DFT results

Ca2CoGe4Ni3 [P-4m2, no. 115] by DFT-r2SCAN -> E_form -0.49 eV/atom
CaIrF6·2H2O [P2_1/c, no. 14] by DFT-r2SCAN -> E_form -1.98 eV/atom